## Ta2NbSb (P42/mmc), neutral Ta-on-Nb antisite, 32-atom cell, from the pure elements
vdW-DF3-opt2 results
remark: doubtful: it includes the strain energy of another functional's geometry
defect formation energy: 0.27 eV

## Pd6Cu2Ge (C2/m), (001) surface, 15.4 Å film
PBEsol results
surface energy: 2.08 J/m2

## zinc-blende aluminum nitride, Au_Al center, 1-in-16 replacement
PBEsol+D3(BJ) results
computed widest gap near the Fermi level: 2.538 eV
computed gap between filled and empty levels: 0.000 eV
experimental value: undoped AlN (zinc blende, F-43m): band gap 5.34 eV (indirect)

## SnGeSi2O8 (P2/m), Sb substituting for Sn, 1 in 4
LDA results
remark: doubtful: it includes the strain energy of another functional's geometry
substitution energy: 2.66 eV

## F3 Fr2 H1 Ni1 (Fmm2)
HSE06 results
computed band gap: 4.12 eV

## Co3 Fe1 Mn1 Ni1 Pd2 (C2/m)
HSE06 results
computed band gap: 0.00 eV

## BeZn3S4 (Fmm2)
HSE06 results
volume: 18.3 Å³/atom

## Cd3 Hg1 Mg2 S6 (Cm), Hg_Mg (q = 0) center (site 2 of 2), supercell size: 36 atoms
LDA results
computed widest gap near the Fermi level: 0.887 eV
computed gap between filled and empty levels: 0.887 eV

## C3 Cr2 Hf2 (R3m), Sc_Hf center (3-fold site), with 12.5% scandium
TM results
remark: doubtful
density of states within about 0.4 eV of the Fermi level: 0.483 states/eV per atom
net spin moment of the cell: 0.080 μB
largest spin moment on one atom: 1.489 μB

## Cu2 In2 Sb1 (100) (C2/m), slab thickness = 8.6 Å
r2SCAN results
work function: 4.10 eV

## O6 Os1 Ra2 Y1 (I4/mmm)
r2SCAN results
remark: not the ground state
lattice constant a: 5.983 Å
lattice constant c: 8.460 Å

## Sr3Lu4O9 (R32)
HSE06 results
density: 7.407 g/cm³
mean distance to the nearest neighbour: 2.237 Å
lattice constant a: 5.883 Å
lattice constant c: 24.83 Å
mean distance from Sr to its 3 nearest neighbours: 2.497 Å

## Ba3 Ge16 Ir4 (Fmmm), Vac_Ge (q = 0) center (site 1 of 4), supercell size: 46 atoms, reference: pure elements
rev-vdW-DF2 results
remark: doubtful: it includes the strain energy of another functional's geometry
defect formation energy: 0.53 eV

## PbRuTeO6 (P312), (11-20) surface, 5.3 Å film
HLE16 results
largest spin moment on one atom: 0.000 μB

## Co9 Ti1 V2 (P4/mmm)
r2SCAN results
density of states within about 0.4 eV of the Fermi level: 0.900 states/eV per atom

## Ca3 In4 Ni4 (001) (I-43m), slab thickness = 3.8 Å
r2SCAN results
surface energy: 1.15 J/m2

## Bi2 K3 Na3 (11-20) (P3m1), slab thickness = 5.6 Å
PBEsol results
computed smallest direct gap: 0.319 eV

## Ga1 Mg1 Pd1 Rh1 (F-43m), Ga_Pd (q = 0) center, supercell size: 32 atoms, reference: pure elements
OFR2 results
defect formation energy: 2.01 eV

## La9ScSn2 (P4/mmm), neutral H interstitial, 24-atom cell, from the pure elements
LDA results
remark: doubtful: it includes the strain energy of another functional's geometry
defect formation energy: -1.08 eV

## Co4 Ga3 Ta1 (100) (I4/mmm), slab thickness = 8.2 Å
r²SCAN+rVV10 results
density of states within about 0.2 eV of the Fermi level: 0.458 states/eV per atom
spin polarisation near the Fermi level: -10.06 %
largest spin moment on one atom: 1.291 μB

## Al3 Ca1 Cu2 (P6/mmm)
r2SCAN results
remark: doubtful
density of states within about 0.4 eV of the Fermi level: 0.286 states/eV per atom

## Ir6 Rh1 V1 (P4/mmm), W_V center, 1-in-4 replacement
HSE06 results
density of states within about 0.4 eV of the Fermi level: 0.675 states/eV per atom

## La3 Pt7 Rh2 (C2/m), Vac_Rh (q = 0) center, supercell size: 36 atoms
r²SCAN+rVV10 results
density of states within about 0.4 eV of the Fermi level: 0.671 states/eV per atom

## Al1 Ga1 In2 Te4 (100) (I-42m), slab thickness = 16.6 Å
HSE06 results
remark: doubtful: the cells may differ in a second way, such as a distortion that only some of them made, so their differences needn't come from the stated change
ionization energy: 5.40 eV